With r²SCAN, we obtain for Y₂Mg₃Ga₄ in Cmce an unscreened plasma energy of the conduction electrons of 3.42 eV, a minimum Drude plasma frequency over polarization directions of 2.66 eV, a position of the lowest plasmon resonance of 13.26 eV, a plasmonic quality factor −ε_1/ε_2 at 633 nm of 0.25, an absorptance averaged over the solar spectrum in the opaque limit of 36 % and a visible light transmittance of a 10 nm film of 18 %.